Relaxed structures from a DFT study of RuOF4 adsorbed on Ru(0001) precovered with 13.8 Al per nm²

They can include metastable forms and reference structures, such as a clean host or a free molecule. Learned potentials proposed many of the starting structures, and made any amorphous part.

A slab (Al14F4ORu65), relaxed in rev-vdW-DF2 with the first 32 atoms held:
84
Lattice="10.8425 0 0 -5.4212 9.3898 0 0 0 25" pbc="T T F"
Ru 0 1.565 6
Ru 2.711 1.565 6
Ru 5.421 1.565 6
Ru 8.132 1.565 6
Ru -1.355 3.912 6
Ru 1.355 3.912 6
Ru 4.066 3.912 6
Ru 6.777 3.912 6
Ru -2.711 6.26 6
Ru 0 6.26 6
Ru 2.711 6.26 6
Ru 5.421 6.26 6
Ru -4.066 8.607 6
Ru -1.355 8.607 6
Ru 1.355 8.607 6
Ru 4.066 8.607 6
Ru 1.355 0.783 8.138
Ru 4.066 0.783 8.138
Ru 6.777 0.783 8.138
Ru 9.487 0.783 8.138
Ru 0 3.13 8.138
Ru 2.711 3.13 8.138
Ru 5.421 3.13 8.138
Ru 8.132 3.13 8.138
Ru -1.355 5.477 8.138
Ru 1.355 5.477 8.138
Ru 4.066 5.477 8.138
Ru 6.777 5.477 8.138
Ru -2.711 7.825 8.138
Ru 0 7.825 8.138
Ru 2.711 7.825 8.138
Ru 5.421 7.825 8.138
Ru -1.351 3.906 10.205
Ru 6.777 3.909 10.243
Ru -2.715 6.254 10.215
Ru 0.016 6.266 10.23
Ru 5.427 6.258 10.244
Ru -4.068 8.617 10.242
Ru -1.349 8.613 10.239
Ru 0.008 1.56 10.258
Ru 2.718 1.556 10.281
Ru 5.411 1.554 10.27
Ru 8.134 1.56 10.254
Ru 1.368 3.919 10.251
Ru 4.073 3.907 10.254
Ru 2.719 6.262 10.26
Ru 1.357 8.602 10.262
Ru 4.073 8.602 10.252
Ru -0.003 3.15 12.338
Ru -1.348 5.49 12.295
Ru 6.789 5.484 12.338
Ru -2.71 7.798 12.335
Ru 1.36 0.783 12.449
Ru 6.789 0.798 12.376
Ru 9.488 0.791 12.37
Ru 2.712 3.143 12.393
Ru 5.424 3.117 12.396
Ru 8.138 3.14 12.352
Ru 1.347 5.501 12.363
Ru 4.088 5.471 12.364
Ru -0.037 7.821 12.385
Ru 2.715 7.825 12.431
Ru 5.425 7.817 12.367
Ru 4.071 0.744 12.459
Al 6.781 3.948 14.406
Al 1.352 3.99 14.425
Al -1.356 4.059 14.367
Al -1.482 6.816 14.39
Al -3.855 8.49 14.42
Al 1.271 8.565 14.406
Al -0.014 1.65 14.469
Al 2.731 1.605 14.548
Al 8.117 1.615 14.496
Al 4.101 3.923 14.527
Al 2.742 6.208 14.451
Al 5.551 6.244 14.49
Al 4.15 8.61 14.485
Al 5.376 1.512 14.587
O 4.045 2.414 15.546
F -1.458 5.377 15.647
Ru -0.905 8.759 15.653
F 2.456 0.134 15.763
F 1.031 7.989 16.076
F -1.134 8.614 17.514

A slab (Al14F4ORu65), relaxed in rev-vdW-DF2 with the first 32 atoms held:
84
Lattice="10.8425 0 0 -5.4212 9.3898 0 0 0 25" pbc="T T F"
Ru 0 1.565 6
Ru 2.711 1.565 6
Ru 5.421 1.565 6
Ru 8.132 1.565 6
Ru -1.355 3.912 6
Ru 1.355 3.912 6
Ru 4.066 3.912 6
Ru 6.777 3.912 6
Ru -2.711 6.26 6
Ru 0 6.26 6
Ru 2.711 6.26 6
Ru 5.421 6.26 6
Ru -4.066 8.607 6
Ru -1.355 8.607 6
Ru 1.355 8.607 6
Ru 4.066 8.607 6
Ru 1.355 0.783 8.138
Ru 4.066 0.783 8.138
Ru 6.777 0.783 8.138
Ru 9.487 0.783 8.138
Ru 0 3.13 8.138
Ru 2.711 3.13 8.138
Ru 5.421 3.13 8.138
Ru 8.132 3.13 8.138
Ru -1.355 5.477 8.138
Ru 1.355 5.477 8.138
Ru 4.066 5.477 8.138
Ru 6.777 5.477 8.138
Ru -2.711 7.825 8.138
Ru 0 7.825 8.138
Ru 2.711 7.825 8.138
Ru 5.421 7.825 8.138
Ru 0.012 1.567 10.242
Ru 5.424 1.562 10.25
Ru 8.136 1.567 10.243
Ru -2.702 6.247 10.219
Ru 2.717 6.245 10.241
Ru 0.01 6.25 10.231
Ru -1.349 8.605 10.244
Ru 1.353 8.604 10.219
Ru 4.074 8.601 10.236
Ru 2.717 1.565 10.264
Ru -1.343 3.909 10.27
Ru 1.36 3.905 10.27
Ru 4.067 3.907 10.261
Ru 6.782 3.913 10.258
Ru 5.426 6.264 10.254
Ru -4.071 8.609 10.252
Ru 9.476 0.786 12.335
Ru 2.699 7.817 12.31
Ru 1.372 0.776 12.361
Ru 4.063 0.762 12.384
Ru 6.788 0.777 12.367
Ru 2.727 3.126 12.387
Ru 5.436 3.142 12.394
Ru 8.13 3.114 12.358
Ru -1.372 5.526 12.373
Ru 1.339 5.483 12.366
Ru 4.083 5.478 12.387
Ru 6.802 5.487 12.372
Ru -2.72 7.774 12.35
Ru -0.001 7.808 12.357
Ru 5.422 7.83 12.449
Ru -0.003 3.141 12.463
Al 0.016 1.517 14.43
Al 5.444 1.62 14.403
Al 2.709 6.253 14.402
Al 1.343 8.53 14.394
Al 3.988 8.623 14.408
Al 2.766 1.539 14.519
Al 8.137 1.605 14.502
Al 1.399 4.02 14.498
Al -1.297 4.094 14.522
Al -1.308 8.365 14.463
Al -3.934 8.557 14.53
Al 4.12 3.961 14.552
Al 6.901 4.018 14.58
Ru -2.58 6.208 14.623
Al 5.588 6.273 14.592
O 5.473 4.706 15.541
F 0.076 8.465 15.74
F 0.078 4.309 15.755
F 6.052 7.558 15.91
F -1.826 6.247 16.423

A slab (Al14F4ORu65), relaxed in rev-vdW-DF2 with the first 32 atoms held:
84
Lattice="10.8425 0 0 -5.4212 9.3898 0 0 0 25" pbc="T T F"
Ru 0 1.565 6
Ru 2.711 1.565 6
Ru 5.421 1.565 6
Ru 8.132 1.565 6
Ru -1.355 3.912 6
Ru 1.355 3.912 6
Ru 4.066 3.912 6
Ru 6.777 3.912 6
Ru -2.711 6.26 6
Ru 0 6.26 6
Ru 2.711 6.26 6
Ru 5.421 6.26 6
Ru -4.066 8.607 6
Ru -1.355 8.607 6
Ru 1.355 8.607 6
Ru 4.066 8.607 6
Ru 1.355 0.783 8.138
Ru 4.066 0.783 8.138
Ru 6.777 0.783 8.138
Ru 9.487 0.783 8.138
Ru 0 3.13 8.138
Ru 2.711 3.13 8.138
Ru 5.421 3.13 8.138
Ru 8.132 3.13 8.138
Ru -1.355 5.477 8.138
Ru 1.355 5.477 8.138
Ru 4.066 5.477 8.138
Ru 6.777 5.477 8.138
Ru -2.711 7.825 8.138
Ru 0 7.825 8.138
Ru 2.711 7.825 8.138
Ru 5.421 7.825 8.138
Ru 0.005 1.565 10.248
Ru 5.429 1.56 10.237
Ru -1.345 3.907 10.25
Ru 6.79 3.909 10.245
Ru 0.014 6.247 10.227
Ru -2.715 6.253 10.23
Ru -4.072 8.609 10.243
Ru -1.359 8.614 10.21
Ru 1.377 8.608 10.224
Ru 4.07 8.601 10.248
Ru 2.716 1.571 10.261
Ru 8.133 1.568 10.257
Ru 1.357 3.91 10.274
Ru 4.062 3.912 10.261
Ru 2.705 6.252 10.279
Ru 5.417 6.251 10.261
Ru -0.013 7.833 12.245
Ru 4.08 0.764 12.346
Ru -1.365 5.526 12.347
Ru 6.784 5.477 12.349
Ru -2.7 7.828 12.34
Ru 1.368 0.761 12.376
Ru 6.771 0.774 12.382
Ru 9.479 0.777 12.36
Ru 0.002 3.119 12.432
Ru 2.718 3.114 12.406
Ru 5.432 3.122 12.356
Ru 8.141 3.136 12.409
Ru 4.079 5.471 12.387
Ru 2.691 7.825 12.449
Ru 5.439 7.817 12.382
Ru 1.303 5.488 12.461
Al -1.281 7.158 14.343
Al 0.009 1.492 14.447
Al -1.269 4.193 14.391
Al 1.12 8.472 14.411
Al 2.824 1.399 14.471
Al 5.421 1.55 14.465
Al 8.123 1.55 14.503
Al 1.417 3.811 14.539
Al 4.149 3.863 14.463
Al 6.809 3.932 14.456
Al 2.74 6.207 14.461
Al 5.558 6.226 14.487
Al -3.883 8.475 14.484
Al 4.09 8.606 14.457
O -0.044 7.67 15.555
Ru 0.592 5.725 15.921
F -1.356 4.794 16.048
F 2.473 6.582 16.203
F 1.299 3.72 16.34
F 0.352 5.912 17.799

A slab (Al14F4ORu65), relaxed in rev-vdW-DF2 with the first 32 atoms held:
84
Lattice="10.8425 0 0 -5.4212 9.3898 0 0 0 25" pbc="T T F"
Ru 0 1.565 6
Ru 2.711 1.565 6
Ru 5.421 1.565 6
Ru 8.132 1.565 6
Ru -1.355 3.912 6
Ru 1.355 3.912 6
Ru 4.066 3.912 6
Ru 6.777 3.912 6
Ru -2.711 6.26 6
Ru 0 6.26 6
Ru 2.711 6.26 6
Ru 5.421 6.26 6
Ru -4.066 8.607 6
Ru -1.355 8.607 6
Ru 1.355 8.607 6
Ru 4.066 8.607 6
Ru 1.355 0.783 8.138
Ru 4.066 0.783 8.138
Ru 6.777 0.783 8.138
Ru 9.487 0.783 8.138
Ru 0 3.13 8.138
Ru 2.711 3.13 8.138
Ru 5.421 3.13 8.138
Ru 8.132 3.13 8.138
Ru -1.355 5.477 8.138
Ru 1.355 5.477 8.138
Ru 4.066 5.477 8.138
Ru 6.777 5.477 8.138
Ru -2.711 7.825 8.138
Ru 0 7.825 8.138
Ru 2.711 7.825 8.138
Ru 5.421 7.825 8.138
Ru 2.712 1.556 10.238
Ru 5.421 1.568 10.25
Ru 8.135 1.565 10.243
Ru -1.351 3.91 10.248
Ru 0.008 6.248 10.236
Ru -4.07 8.605 10.234
Ru -1.351 8.611 10.225
Ru 1.368 8.609 10.219
Ru 4.063 8.608 10.238
Ru 0.01 1.569 10.261
Ru 1.351 3.909 10.257
Ru 4.074 3.91 10.251
Ru 6.782 3.916 10.266
Ru 2.72 6.244 10.263
Ru -2.714 6.255 10.252
Ru 5.436 6.253 10.271
Ru 4.065 0.771 12.339
Ru -1.338 5.501 12.35
Ru 0.008 7.827 12.324
Ru 1.359 0.774 12.369
Ru 6.769 0.772 12.355
Ru 9.484 0.782 12.359
Ru -0.01 3.134 12.449
Ru 2.712 3.11 12.359
Ru 5.417 3.115 12.39
Ru 8.141 3.122 12.398
Ru 1.352 5.482 12.376
Ru 4.061 5.471 12.377
Ru -2.701 7.846 12.353
Ru 2.698 7.814 12.352
Ru 5.42 7.832 12.409
Ru 6.794 5.481 12.455
Al -1.294 7.131 14.309
Al 1.231 8.505 14.422
Al 4 8.599 14.448
Al 2.747 1.446 14.474
Al 5.357 1.439 14.472
Al 0.032 1.506 14.484
Al 8.1 1.526 14.46
Al 1.379 3.903 14.459
Al 4.015 3.854 14.456
Al 6.773 3.859 14.473
Al -1.406 4.186 14.451
Al 2.648 6.229 14.508
Al 5.434 6.282 14.49
Al -3.911 8.421 14.471
O 6.488 7.141 15.697
Ru -2.883 5.752 15.944
F -1.433 7.293 16.052
F -1.176 4.293 16.193
F 6.501 4.259 16.211
F -2.789 5.834 17.827
